Calculated properties

compound, space group, system, method, "near-Fermi-level density of states (DOS, window half-width ≈ 0.4 eV) [states/eV per atom]"
AlIrSc2, "Fm-3m, no. 225", "neutral Ir vacancy (V(Ir)), 32-site supercell", DFT-PBEsol, 0.498
NbS6Sn2, -, "substitutional Sb on the Sn site (Sb(Sn)) in a sheet, substituted fraction x = 1/8", WC, 0.211
Hf2Sn, "I4/mcm, no. 140", "substitutional As on the Sn site (As(Sn)), substituted fraction x = 1/8", revTPSS, 0.443
indium bismuthide, "P4/nmm, no. 129", "substitutional Hf on the In site (Hf(In)), substituted fraction x = 1/16", DFT-HSE06, 0.233